We ran DFT (PBEsol) on ordered Mg<sub>0.25</sub>Zn<sub>0.25</sub>Hg<sub>0.5</sub>Se<sub>0.25</sub>Te<sub>0.75</sub> (Pmm2) and found that its compression modulus is 44 GPa.